Simulation summary

As measured, TeSe (phase not stated) has a refractive index of 2.8 (film, at 550 nm).
Task: estimate the an independent-particle absorption spectrum (r²SCAN, shifted to G0W0's gap) result for TeSe (P1).
Answer: absorption coefficient at 1064 nm 1.77 per μm, birefringence at 1064 nm 0.976, refractive index at 1064 nm 4.74 and calculated height of the onset of absorption above the band gap 0.09 eV

Task: estimate the an independent-particle absorption spectrum (r²SCAN+rVV10, shifted to G0W0's gap) result for Nb3TeBr7 (P3m1) (remark: on G0W0's gap).
Answer: absorption coefficient at 1064 nm 0.00 per μm, birefringence at 1064 nm 0.325 and refractive index at 1064 nm 2.83

Task: estimate the an independent-particle absorption spectrum (r²SCAN, shifted to G0W0's gap) result for ScP5 (P2_1/m).
Answer: absorption coefficient at 1064 nm 0.92 per μm, birefringence at 1064 nm 0.345, refractive index at 1064 nm 3.96 and calculated height of the onset of absorption above the band gap 0.46 eV

Task: estimate the an independent-particle absorption spectrum (r²SCAN+rVV10, shifted to G0W0's gap) result for NbTeI (R3m).
Answer: absorption coefficient at 1064 nm 0.00 per μm, birefringence at 1064 nm 1.136, refractive index at 1064 nm 4.01 and calculated height of the onset of absorption above the band gap 0.57 eV